{"compound": "MgHfIr2", "space_group": "Fm-3m", "method": "optB88-vdW", "wavenumber of the lowest-lying optical phonon at the Brillouin zone centre (negative if imaginary) [cm^-1]": 151.6}
{"compound": "Ti4WC4", "space_group": "I4/m", "method": "DFT-HSE06", "remark": "without LO-TO splitting", "highest Γ-point phonon frequency [cm^-1]": 722}
{"compound": "Ti6ZnAl", "space_group": "Pm-3", "method": "DFT-r2SCAN", "N(E) within ~0.2 eV of EF [states/eV per atom]": 0.897}
{"compound": "HgGa4P4Te", "space_group": "R3m", "system": "-1.2% biaxial strain in the (0001) plane", "method": "DFT-r2SCAN", "perpendicular strain ε⊥ along the (0001) normal [%]": 0.601}